Relaxed structures from a DFT study of an In dangling bond (backed by two As and one O) near the interface of Al2O3 on In-terminated InAs(001)

They can include metastable forms and reference structures, such as a clean host or a free molecule. Learned potentials proposed many of the starting structures, and made any amorphous part.

A reaction's end (Al62As40FH2In48O104, net moment 1 μB), relaxed in r2SCAN:
257
Lattice="12.2171 0 0 0 12.2171 0 -0.1269 -0.2775 28.9809" pbc="T T T"
In 3.292 5.349 0.015
In 2.688 0.169 0.316
In 6.297 8.722 0.498
In 11.921 9.134 0.457
In 6.202 2.821 0.619
In 9.063 6.229 0.621
In 9.07 11.958 0.567
As 1.363 4.144 1.429
As 4.435 7.275 1.615
As 1.478 10.574 1.784
As 10.708 1.295 1.913
As 4.393 1.432 1.894
As 7.397 10.568 1.998
As 7.574 4.502 2.115
As 10.727 7.501 2.128
In 0.11 5.776 3.231
In 3.013 8.927 3.191
In 2.852 2.999 3.328
In 9.194 2.906 3.406
In 5.91 6.003 3.448
In 9.045 9.06 3.426
In 0.022 12.039 3.441
In 5.9 12.098 3.463
As 1.517 7.418 4.801
As 1.484 1.403 4.937
As 7.564 1.384 4.877
As 4.415 4.428 4.93
As 10.733 4.423 4.893
As 7.516 7.509 4.918
As 4.431 10.453 4.88
As 10.633 10.545 4.93
In 9.104 5.95 6.346
In 6.023 2.905 6.397
In 12.164 8.929 6.354
In 6.027 9.03 6.449
In 2.981 12.039 6.417
In 9.073 12.069 6.43
In 12.153 2.882 6.469
In 2.97 5.989 6.479
As 4.521 1.35 7.935
As 7.567 4.444 7.9
As 10.611 7.445 7.92
As 1.432 10.508 7.9
As 10.585 1.384 7.964
As 1.442 4.427 7.984
As 4.543 7.487 7.986
As 7.547 10.559 7.979
In 9.083 8.982 9.448
In 3.023 9.071 9.438
In 12.121 12.035 9.427
In 2.985 2.878 9.457
In 9.057 2.93 9.467
In 6.064 5.929 9.498
In 12.078 5.9 9.498
In 6.041 12.098 9.526
As 1.495 7.465 10.846
As 1.414 1.362 10.969
As 7.553 1.449 11.044
As 4.533 4.355 10.995
As 7.585 7.461 11.022
As 10.609 10.526 10.956
As 4.483 10.598 11.039
As 10.562 4.378 11.085
In 2.96 5.937 12.393
In 0.028 8.998 12.353
In 6.02 9.002 12.504
In 9.106 12.087 12.475
In 2.961 -0.046 12.562
In 12.101 2.8 12.574
In 9.104 5.982 12.627
In 6.014 2.903 12.658
As 4.38 7.494 13.914
As 10.834 7.503 13.906
As 7.489 10.655 13.938
As 1.44 4.423 13.972
As 1.406 10.567 13.972
As 10.649 1.219 14.19
As 4.454 1.385 14.226
As 7.461 4.532 14.205
In 9.213 9.158 15.16
In 8.777 2.594 15.378
In 3.185 3.289 15.534
In 0.01 5.944 15.53
In 2.926 9.133 15.522
In 5.726 6.005 15.646
H 8.24 7.715 15.651
In 12.007 11.673 15.725
In 5.888 11.877 15.723
O 7.198 1.332 16.008
O 4.727 10.09 16.119
O 11.001 9.903 16.267
O 4.006 5.012 16.521
O 10.87 5.122 16.736
O 6.378 7.554 16.927
O 1.384 6.707 17
O 3.767 7.705 17.142
O 1.176 0.072 17.227
Al 5.154 8.77 17.219
O 2.379 2.614 17.343
O 8.289 9.823 17.253
O 8.924 2.68 17.426
O 1.742 9.629 17.484
Al 3.031 6.101 17.596
O 9.741 7.738 17.597
Al 7.949 8.082 17.575
Al 9.784 5.958 17.733
Al 7.249 1.367 17.777
O 11.45 1.787 17.788
O 8.135 5.348 17.815
O 5.998 0.088 17.943
Al 0.918 1.683 17.93
Al 10.745 9.197 17.857
Al 1.334 8.073 18.138
O 8.652 0.471 18.444
Al 1.847 11.146 18.39
Al 8.664 10.963 18.52
Al 8.2 3.792 18.574
O 5.694 9.639 18.607
Al 9.973 1.764 18.709
O 6.707 2.801 18.735
O 10.425 10.671 18.798
O 12.001 8.464 18.922
O 3.413 11.489 18.932
Al 2.924 3.134 18.967
O 2.603 4.873 18.962
Al 5.09 11.25 19.001
O 2.43 7.355 19.318
O 7.561 7.726 19.305
O 5.5 5.144 19.426
O 10.018 5.892 19.473
O 1.581 2.128 19.596
O 9.19 3.052 19.864
Al 6.374 6.52 19.881
O 8.031 10.24 19.948
O 0.775 11.532 19.882
Al 5.776 3.558 20.048
O 4.215 2.649 20.097
Al 6.564 9.176 20.19
Al 11.182 11.523 20.153
O 10.604 0.949 20.306
O 0.234 6.191 20.337
O 5.266 7.835 20.35
Al 1.943 5.702 20.432
O 11.54 3.404 20.463
Al 11.132 5.052 20.524
Al 11.64 7.833 20.574
Al 3.56 7.918 20.556
Al 9.068 6.63 20.828
O 5.538 10.799 20.77
O 9.892 8.178 20.949
Al 0.819 2.803 21.037
O 7.464 6.084 21.225
O 2.972 9.426 21.244
Al 1.534 -0.058 21.415
Al 10.086 2.41 21.362
Al 8.924 9.753 21.422
O 3.098 6.514 21.514
O 10.607 10.546 21.525
O 3.289 0.097 21.634
O 6.673 3.603 21.574
O 1.708 4.231 21.578
O 5.915 1.096 21.658
Al 4.217 1.663 21.658
O 10.13 5.556 21.866
O 7.346 8.834 21.92
Al 4.082 10.661 21.933
O 0.304 8.281 21.974
O 0.832 1.405 22.101
Al 6.593 11.749 22.246
O 8.761 1.695 22.348
O 8.276 11.183 22.344
Al 1.662 9.339 22.528
O 0.847 10.938 22.471
Al 7.062 2.19 22.591
Al 7.089 5.18 22.709
O 10.993 2.979 22.913
O 3.836 2.728 22.952
O 5.29 5.197 23.031
Al 4.031 6.428 22.985
Al 11.421 10.771 23.101
O 4.817 7.95 23.163
O 5.358 10.942 23.18
Al 8.981 0.219 23.442
Al 1.498 4.58 23.36
O 0.126 5.619 23.419
Al 6.531 8.203 23.373
O 10.855 0.228 23.498
O 8.481 4.36 23.469
Al 12.075 1.7 23.641
Al 10.431 4.98 23.578
O 3.015 10.396 23.61
O 7.153 0.585 23.786
Al 0.008 7.434 23.799
Al 4.799 3.756 23.944
O 7.257 6.68 23.93
O 1.789 8.223 23.859
O 2.842 5.57 24.052
O 6.353 2.858 24.174
O 11.498 9.368 24.172
O 1.068 3.141 24.281
O 10.456 6.738 24.302
Al 4.261 11.324 24.457
O 8.953 11.373 24.949
O 6.594 9.108 24.969
O 4.481 0.704 25.061
Al 8.32 3.636 25.067
Al 2.691 9.168 25.074
O 0.671 0.875 25.211
Al 6.497 1.294 25.328
O 10.063 4.138 25.319
Al 7.509 10.502 25.53
O 4.498 4.52 25.591
Al 3.386 5.939 25.743
Al 7.335 6.457 25.718
O 0.338 7.497 25.697
O 3.586 7.741 25.787
O 4.227 10.161 25.791
O 8.173 2.031 25.897
Al 1.321 2.436 25.872
Al 11.993 9.268 25.899
O 7.209 4.695 25.974
Al 10.458 6.911 26.036
O 1.453 10.126 26.013
Al 5.219 8.455 26.186
O 6.457 11.757 26.215
O 11.408 10.916 26.392
Al 0.708 11.765 26.399
O 8.761 7.083 26.534
Al 9.74 11.237 26.548
Al 4.11 1.415 26.638
O 5.889 6.906 26.566
O 5.668 2.248 26.724
O 2.764 2.398 26.756
Al 10.911 4.016 26.836
Al 5.713 4.063 26.799
O 10.73 8.457 26.95
O 8.447 10.028 26.938
O 0.138 3.049 26.999
O 2.264 5.644 27.077
O 11.367 5.702 27.103
Al 5.13 10.998 27.122
Al 0.737 6.601 27.196
Al 8.699 1.831 27.622
O 9.661 0.337 27.656
O 5.527 9.419 27.734
O 4.061 -0.009 27.75
Al 9.114 8.632 27.78
O 0.969 0.338 27.982
O 10.005 3.015 27.985
F 7.586 3.616 28.057
O 5.011 4.194 28.431
H 8.22 4.348 28.37
O 0.92 7.633 28.536
In 11.867 1.976 28.788
O 7.593 1.245 28.898
O 8.056 7.782 28.964
O 9.989 9.838 28.967

A reaction's end (Al62As40FH2In48O104, net moment 1 μB), relaxed in r2SCAN:
257
Lattice="12.2171 0 0 0 12.2171 0 -0.1269 -0.2775 28.9809" pbc="T T T"
In 3.259 5.269 0.019
O 10.092 10.137 0.007
In 2.659 0.195 0.306
In 11.885 9.083 0.412
In 8.95 6.141 0.526
In 6.289 8.714 0.48
In 6.225 2.827 0.607
In 9.022 11.954 0.591
As 1.323 4.111 1.445
As 4.428 7.257 1.595
As 1.458 10.552 1.747
As 10.703 1.277 1.933
As 4.393 1.444 1.886
As 10.66 7.419 2.044
As 7.382 10.53 2.029
As 7.581 4.518 2.086
In 0.141 5.802 3.181
In 3.025 8.931 3.153
In 2.854 3.037 3.315
In 9.208 2.944 3.383
In 5.924 6.013 3.425
In 9.077 9.014 3.393
In 0.041 12.018 3.425
In 5.894 12.107 3.453
As 1.517 7.442 4.785
As 1.493 1.407 4.918
As 7.573 1.403 4.854
As 4.433 4.441 4.924
As 10.759 4.451 4.874
As 7.524 7.509 4.918
As 4.425 10.461 4.872
As 10.633 10.535 4.911
In 9.114 5.947 6.339
In 6.034 2.915 6.393
In 12.155 2.885 6.45
In 12.172 8.941 6.353
In 6.028 9.039 6.437
In 2.98 12.051 6.413
In 9.076 12.075 6.404
In 2.968 5.999 6.461
As 4.528 1.359 7.928
As 7.578 4.448 7.903
As 10.618 7.451 7.914
As 1.438 10.519 7.902
As 10.588 1.387 7.95
As 1.447 4.43 7.969
As 4.544 7.492 7.975
As 7.551 10.569 7.967
In 9.087 8.99 9.445
In 3.03 9.078 9.441
In 12.126 12.048 9.431
In 2.99 2.886 9.459
In 9.066 2.932 9.471
In 6.066 5.937 9.497
In 12.084 5.905 9.495
In 6.046 12.105 9.528
As 1.499 7.47 10.842
As 1.419 1.373 10.973
As 7.556 1.457 11.045
As 4.538 4.364 10.994
As 7.591 7.469 11.019
As 10.613 10.536 10.954
As 4.487 10.607 11.04
As 10.573 4.383 11.086
In 2.96 5.942 12.4
In 0.035 9.007 12.36
In 6.024 9.006 12.514
In 9.107 12.093 12.483
In 2.964 -0.04 12.578
In 12.107 2.807 12.591
In 9.108 5.989 12.635
In 6.018 2.913 12.668
As 4.377 7.502 13.912
As 10.848 7.504 13.905
As 7.493 10.66 13.942
As 1.444 4.432 13.983
As 1.406 10.574 13.983
As 10.649 1.225 14.195
As 4.454 1.401 14.232
As 7.46 4.547 14.209
In 9.218 9.163 15.173
In 8.776 2.607 15.387
In 2.918 9.134 15.546
In 3.187 3.303 15.559
In 0.017 5.955 15.551
H 8.268 7.703 15.638
In 5.715 6.016 15.66
In 12 11.681 15.746
In 5.886 11.886 15.732
O 7.198 1.343 16.005
O 4.727 10.098 16.107
O 11.011 9.897 16.27
O 4.006 5.024 16.542
O 10.873 5.131 16.749
O 6.394 7.579 16.895
O 1.392 6.719 17.01
O 3.785 7.71 17.126
O 1.177 0.072 17.233
Al 5.166 8.784 17.212
O 8.299 9.827 17.248
O 2.377 2.613 17.354
O 8.919 2.69 17.43
O 1.748 9.628 17.497
Al 3.039 6.118 17.635
O 9.745 7.741 17.609
Al 7.954 8.086 17.584
Al 7.248 1.379 17.778
O 11.444 1.779 17.777
O 8.139 5.356 17.825
Al 9.789 5.962 17.756
O 5.997 0.098 17.937
Al 0.913 1.683 17.94
Al 10.75 9.2 17.867
Al 1.336 8.075 18.159
O 8.652 0.476 18.436
Al 1.849 11.15 18.402
Al 8.669 10.969 18.519
Al 8.194 3.799 18.586
O 5.697 9.653 18.6
Al 9.972 1.768 18.712
O 6.699 2.809 18.734
O 10.432 10.681 18.793
O 12.005 8.469 18.934
O 3.416 11.506 18.926
Al 2.918 3.13 18.983
O 2.6 4.867 18.977
Al 5.092 11.262 19.004
O 2.463 7.343 19.305
O 7.542 7.739 19.296
O 5.502 5.155 19.43
O 10.026 5.892 19.495
O 1.572 2.125 19.602
O 9.188 3.051 19.866
Al 6.381 6.526 19.899
O 8.035 10.243 19.943
O 0.776 11.535 19.887
O 4.208 2.656 20.113
Al 5.77 3.565 20.055
Al 6.563 9.183 20.187
Al 11.183 11.526 20.158
O 10.604 0.952 20.304
O 0.25 6.197 20.339
O 5.268 7.841 20.353
O 11.54 3.405 20.456
Al 11.153 5.056 20.539
Al 1.95 5.685 20.458
Al 11.639 7.836 20.587
Al 3.565 7.911 20.573
O 5.537 10.805 20.762
Al 9.091 6.615 20.871
Al 0.812 2.799 21.049
O 9.89 8.176 20.957
O 7.478 6.086 21.232
O 2.965 9.428 21.226
Al 1.533 -0.059 21.427
Al 10.081 2.412 21.366
Al 8.918 9.756 21.425
O 3.099 6.509 21.533
O 10.603 10.545 21.521
O 3.286 0.102 21.641
O 6.681 3.613 21.567
O 1.711 4.219 21.591
O 5.904 1.104 21.659
Al 4.209 1.678 21.689
O 10.161 5.556 21.888
O 7.342 8.84 21.914
Al 4.078 10.661 21.919
O 0.305 8.288 21.978
O 0.829 1.402 22.107
O 8.755 1.697 22.344
O 8.271 11.184 22.346
Al 6.585 11.758 22.258
Al 1.669 9.338 22.535
O 0.842 10.935 22.473
Al 7.056 2.201 22.589
Al 7.097 5.186 22.727
O 10.997 2.978 22.908
O 3.833 2.759 22.972
O 5.303 5.202 23.048
Al 4.037 6.426 23.01
Al 11.415 10.768 23.101
O 4.819 7.954 23.16
O 5.346 10.934 23.17
Al 8.974 0.227 23.441
Al 1.53 4.56 23.388
O 0.165 5.611 23.426
Al 6.533 8.215 23.375
O 10.849 0.227 23.489
O 8.495 4.357 23.469
Al 12.072 1.697 23.647
Al 10.458 4.969 23.605
O 3.004 10.362 23.593
O 7.138 0.582 23.774
Al 0.031 7.416 23.812
O 1.808 8.187 23.841
O 7.266 6.694 23.922
Al 4.804 3.774 23.989
O 2.891 5.524 24.091
O 6.348 2.855 24.16
O 11.492 9.371 24.176
O 1.052 3.132 24.299
O 10.493 6.727 24.317
Al 4.236 11.296 24.445
O 4.378 0.679 25.026
O 6.601 9.128 24.967
O 8.944 11.412 24.961
Al 8.344 3.647 25.078
Al 2.688 9.127 25.073
O 0.658 0.863 25.2
Al 6.489 1.301 25.312
O 10.077 4.139 25.336
Al 7.508 10.522 25.54
O 4.583 4.506 25.657
Al 7.348 6.479 25.715
O 0.362 7.527 25.701
Al 3.462 5.904 25.788
O 3.6 7.719 25.79
O 4.212 10.137 25.782
O 8.155 2.025 25.877
Al 1.265 2.433 25.901
Al 11.98 9.27 25.902
O 7.254 4.722 25.967
O 1.447 10.11 25.988
Al 10.47 6.92 26.053
Al 5.223 8.468 26.186
O 6.416 11.763 26.184
O 8.759 7.228 26.448
O 11.392 10.923 26.388
Al 0.717 11.735 26.355
Al 4.049 1.41 26.596
O 5.909 6.933 26.576
Al 9.737 11.317 26.558
O 5.614 2.193 26.671
O 2.709 2.397 26.782
Al 5.838 3.994 26.882
Al 10.853 4.041 26.907
O 0.035 2.973 27.013
O 10.764 8.454 27.013
O 8.454 10.103 26.967
O 2.292 5.628 27.084
O 11.433 5.703 27.063
Al 5.099 11.009 27.109
Al 0.779 6.605 27.184
O 4.007 -0.013 27.727
O 9.713 0.447 27.663
Al 8.553 1.938 27.658
O 5.524 9.443 27.734
Al 9.096 8.657 27.764
O 0.931 0.271 27.954
O 9.93 3.014 28.023
F 7.365 3.428 27.987
H 9.184 5.256 27.966
O 4.97 4.148 28.457
O 0.955 7.62 28.544
In 11.559 1.671 28.568
O 7.569 1.129 28.928
O 8.042 7.782 28.94

A reaction's end (Al62As40FH2In48O104, net moment 1 μB), relaxed in r2SCAN:
257
Lattice="12.2171 0 0 0 12.2171 0 -0.1269 -0.2775 28.9809" pbc="T T T"
In 3.377 5.31 0.045
In 2.615 0.234 0.288
In 6.128 2.836 0.525
H 0.488 6.631 0.469
In 6.329 8.713 0.453
In 9.163 11.835 0.593
In 11.814 9.104 0.713
In 8.935 6.232 0.838
As 1.388 4.171 1.47
As 4.485 7.265 1.611
As 1.513 10.534 1.745
As 10.728 1.296 1.856
As 4.371 1.441 1.868
As 7.551 4.442 2.04
As 7.401 10.548 1.972
As 10.65 7.446 2.324
In 3.046 8.891 3.216
In 9.184 2.848 3.369
In 2.871 2.994 3.363
In 0.129 5.724 3.375
In 5.954 5.99 3.444
In 0.028 12.036 3.41
In 5.888 12.108 3.436
In 8.994 9.096 3.557
As 1.533 7.426 4.841
As 1.489 1.377 4.931
As 7.551 1.371 4.864
As 4.445 4.431 4.929
As 10.688 4.354 4.915
As 4.447 10.451 4.871
As 7.496 7.485 4.976
As 10.652 10.576 4.951
In 6.023 2.887 6.413
In 9.107 5.92 6.389
In 12.165 8.933 6.387
In 2.989 12.023 6.43
In 9.069 12.083 6.449
In 12.15 2.839 6.487
In 2.993 5.974 6.502
In 6.004 9.024 6.489
As 4.526 1.333 7.945
As 7.561 4.418 7.924
As 10.62 7.43 7.934
As 1.443 10.5 7.92
As 10.588 1.362 7.997
As 1.45 4.402 7.975
As 4.541 7.471 8.021
As 7.555 10.548 7.985
In 2.988 2.861 9.469
In 9.059 2.913 9.493
In 6.064 5.905 9.528
In 12.094 5.878 9.503
In 9.083 8.963 9.463
In 3.021 9.056 9.469
In 12.128 12.012 9.458
In 6.048 12.079 9.541
As 1.502 7.439 10.868
As 1.423 1.346 10.981
As 4.531 4.333 11.017
As 7.588 7.443 11.037
As 10.618 10.492 10.976
As 7.56 1.424 11.062
As 10.575 4.362 11.089
As 4.495 10.577 11.054
In 2.97 5.918 12.425
In 0.034 8.964 12.383
In 6.02 8.975 12.525
In 9.118 12.061 12.489
In 2.968 -0.068 12.569
In 12.107 2.781 12.58
In 9.108 5.954 12.628
In 6.017 2.877 12.673
As 10.836 7.458 13.925
As 7.493 10.632 13.947
As 1.438 4.401 13.984
As 4.4 7.462 13.953
As 1.429 10.539 13.981
As 10.674 1.189 14.191
As 4.455 1.359 14.237
As 7.475 4.505 14.211
In 9.213 9.125 15.149
In 8.79 2.552 15.354
In 3.184 3.264 15.536
In 2.947 9.114 15.54
In 0.012 5.911 15.555
In 5.762 5.966 15.679
H 8.23 7.696 15.664
In 12.033 11.648 15.727
In 5.886 11.851 15.726
O 7.22 1.29 15.983
O 4.756 10.049 16.134
O 11.005 9.887 16.242
O 4.013 4.987 16.516
O 10.971 5.082 16.86
O 1.416 6.719 16.968
O 6.395 7.513 16.981
O 1.176 0.067 17.246
O 3.785 7.687 17.208
O 2.369 2.61 17.349
Al 5.178 8.743 17.251
O 8.384 9.764 17.297
O 8.924 2.641 17.406
O 1.767 9.635 17.482
Al 3.04 6.078 17.578
O 9.768 7.684 17.596
Al 7.981 8.025 17.6
Al 7.277 1.345 17.751
O 11.454 1.806 17.787
O 8.169 5.323 17.783
Al 9.823 5.922 17.777
Al 10.704 9.198 17.825
O 6.031 0.065 17.933
Al 0.916 1.68 17.94
Al 1.342 8.078 18.111
O 8.669 0.45 18.448
Al 1.87 11.148 18.405
Al 8.207 3.769 18.544
Al 8.688 10.946 18.547
O 5.762 9.633 18.608
Al 9.982 1.747 18.7
O 6.715 2.783 18.689
O 10.454 10.665 18.809
O 11.991 8.458 18.862
O 3.453 11.474 18.899
Al 2.91 3.147 18.963
O 2.586 4.887 18.954
Al 5.126 11.238 19.005
O 7.61 7.671 19.349
O 5.498 5.126 19.368
O 2.366 7.358 19.351
O 9.963 5.884 19.536
O 1.561 2.154 19.61
O 9.213 3.054 19.837
Al 6.357 6.494 19.871
O 0.798 11.558 19.898
Al 5.763 3.529 19.984
O 8.058 10.205 19.965
O 4.211 2.632 20.052
Al 6.582 9.162 20.209
Al 11.207 11.526 20.159
O 10.632 0.954 20.297
O 5.263 7.824 20.315
Al 1.914 5.741 20.414
O 0.174 6.189 20.369
Al 3.551 7.922 20.543
Al 11.642 7.855 20.501
O 11.522 3.411 20.602
Al 11.067 5.051 20.589
O 5.562 10.793 20.774
Al 8.998 6.659 20.854
O 9.925 8.158 20.992
Al 0.853 2.835 21.066
O 7.411 6.044 21.246
O 2.982 9.435 21.194
Al 1.526 0 21.445
Al 10.072 2.4 21.355
Al 8.939 9.749 21.447
O 6.61 3.574 21.514
O 3.082 6.528 21.522
O 10.602 10.568 21.543
O 3.284 0.124 21.585
Al 4.223 1.676 21.645
O 1.716 4.283 21.564
O 5.913 1.134 21.726
O 0.339 8.373 21.873
O 7.409 8.75 21.918
Al 4.09 10.684 21.911
O 10.021 5.481 21.951
O 0.794 1.461 22.16
O 8.773 1.625 22.283
Al 6.587 11.804 22.299
O 8.245 11.143 22.366
O 0.834 10.987 22.479
Al 1.733 9.416 22.564
Al 7.123 2.299 22.699
Al 7.004 5.051 22.666
O 3.636 2.747 22.865
O 5.241 5.105 23.045
Al 4.055 6.394 22.965
O 10.926 3.084 23.054
O 4.897 7.871 23.121
Al 11.426 10.824 23.111
O 5.353 10.965 23.203
O 0.214 5.715 23.316
Al 6.6 8.073 23.343
Al 8.977 0.194 23.432
Al 1.599 4.656 23.353
O 10.843 0.263 23.523
O 8.079 3.899 23.494
Al -0.058 7.584 23.497
O 3.021 10.37 23.459
Al 10.718 4.996 23.562
Al 12.026 1.79 23.702
O 7.208 0.588 23.816
Al 4.639 3.667 23.919
O 7.301 6.508 23.916
O 1.602 8.275 23.926
O 2.912 5.615 24.105
O 10.584 6.894 24.146
O 6.034 2.658 24.214
O 11.496 9.416 24.19
O 1.07 3.294 24.322
Al 4.154 11.226 24.442
O 6.601 9.002 24.925
O 8.947 11.283 24.923
O 4.373 0.595 25.082
Al 8.379 3.617 25.176
O 0.413 1.156 25.34
Al 6.397 1.217 25.307
O 9.991 4.44 25.318
Al 2.378 9.045 25.374
Al 7.475 10.432 25.478
O 4.438 4.36 25.591
Al 7.239 6.305 25.701
O 3.557 7.762 25.698
Al 3.681 5.986 25.796
O 4.166 10.097 25.79
O 1.456 10.569 25.785
O 8.123 2.002 25.882
Al 10.352 6.881 25.851
Al 12.003 9.421 25.929
Al 1.251 2.659 25.952
Al 5.163 8.444 26.03
O 7.231 4.562 26.189
O 6.423 11.674 26.189
O 5.634 6.726 26.282
Al 0.598 -0.243 26.402
O 8.68 7.032 26.4
O 1.061 8.25 26.437
O 11.726 5.889 26.5
O 11.369 10.975 26.502
Al 9.669 11.128 26.533
Al 4.016 1.304 26.64
Al 5.656 3.874 26.735
O 10.707 8.395 26.723
O 5.603 2.093 26.791
O 2.689 2.315 26.798
Al 10.886 4.289 26.925
O 8.397 9.904 26.89
O 0.213 3.421 27.141
O 2.492 5.769 27.145
Al 5.088 10.914 27.093
Al 0.943 6.672 27.162
Al 8.719 1.748 27.552
O 5.546 9.302 27.642
O 9.454 0.164 27.677
O 10.056 2.865 27.719
Al 9.111 8.498 27.657
O 4.023 -0.108 27.773
O 0.863 0.454 28.026
F 10.106 5.309 28.252
O 5.091 4.185 28.382
In 11.879 2.139 28.783
O 8.031 7.616 28.83
O 7.615 1.519 28.869
O 0.625 7.084 28.875
O 9.98 9.664 28.889
